Formula  Case  Method  Remark  Result
gaseous BHI2  name: diiodoborane  ωB97X-D3(BJ)  -  B-H distance 1.184 Å; B-I distance (center to ligand) 2.093 Å; H-B-I angle 119 degrees; I-B-I angle 121 degrees
gaseous BH2(NiPr2)  -  PBE0-D3(BJ)  -  B-H distance (centre to ligand) 1.197 Å; B-N distance (centre to ligand) 1.384 Å; intrinsic atomic orbital charge on the central B -0.06 e; Bader charge on the central B 1.97 e
the gas-phase ligand exchange BBr3 + BH3 → BHBr2 + BH2Br  -  ωB97X-D3(BJ)  -  B-H distance (new bond in the first product) 1.19 Å; B-H Mayer bond order (new bond in the first product) 0.99; Hirshfeld charge on the B in the first product 0.12 e; B-Br distance (new bond in the second product) 1.89 Å; B-Br Mayer bond order (new bond in the second product) 1.34; Hirshfeld charge on the B in the second product 0.15 e
intermediate (INT) between the reactants MoO2Cl2 + BH3 and the addition product MoH(O)(BH2O)Cl2 in the gas phase  singlet, with both the old and the new bonds  ωB97X-D3(BJ)  -  B-H distance (bond that the reaction breaks) 1.39 Å; B-H Mayer bond order (bond that the reaction breaks) 0.42; Mo-H distance (bond that the reaction forms) 1.82 Å; Mo-H Mayer bond order (bond that the reaction forms) 0.52; B-O distance (bond that the reaction forms) 1.47 Å; B-O Mayer bond order (bond that the reaction forms) 0.83
the gas-phase ligand exchange B(CH3)3 + Si2H6 → BH(CH3)2 + CH3SiH2SiH3  -  ωB97X-D3(BJ)  -  B-H distance (new bond in the first product) 1.21 Å; B-H Mayer bond order (new bond in the first product) 0.98; Hirshfeld charge on the B in the first product 0.19 e; Si-C distance (new bond in the second product) 1.88 Å; Si-C Mayer bond order (new bond in the second product) 1.11; Hirshfeld charge on the Si at the reaction site in the second product 0.23 e
gaseous BH(OMe)2  name: dimethoxyborane  ωB97X-D3(BJ)  -  B-H distance (center to ligand) 1.200 Å; B-O distance (center to ligand) 1.357 Å; smallest H-B-O angle 118 degrees; largest H-B-O angle 122 degrees; O-B-O angle 120 degrees
gaseous BH(NMe2)2  -  PBE0-D3(BJ)  -  B-H distance (centre to ligand) 1.202 Å; B-N distance (centre to ligand) 1.416 Å; intrinsic atomic orbital charge on the central B 0.15 e; Bader charge on the central B 2.11 e
gaseous BHEt⁻  singlet, anion of: ethylhydridoboron  ωB97X-D3(BJ)  a ground state's spin is unsure  B-H distance (center to ligand) 1.240 Å; B-C distance (center to ligand) 1.599 Å; C-B-H angle 106 degrees
gaseous BHBr⁻  singlet, anion of: bromohydridoboron  ωB97X-D3(BJ)  -  B-H distance 1.238 Å; B-Br distance 2.126 Å; Br-B-H angle 96 degrees